Simulation summary

r²SCAN predicts that GdAuTe2 in P-421m has a theoretical density of 8.59 g/cc, an energy relative to the most stable decomposition products of 59 meV per atom and a cohesive energy per atom of 4.00 eV per atom.
DD-RSH-CAM with spin-orbit coupling gives tetragonal Ca2ZnSi2O7 in P-42_1m, #113 a calculated bandgap of 8.17 eV.
r2SCAN+rVV10 gives hexagonal KNi3S3 in P6_3/m, #176 a shear modulus of 19 GPa and an E-modulus of 48 GPa.
r²SCAN predicts that cubic Ga4As3N in P-43m, #215 has a spectral bandwidth of optical hyperbolicity of 0.00 eV, a chroma C* of 7, a lightness in CIE L*a*b* colour space of 61, a colour coordinate a* of 1, a b* (yellowness/blueness) of -7 and an integrated solar absorptance A_sol of an optically flat surface of 70 %.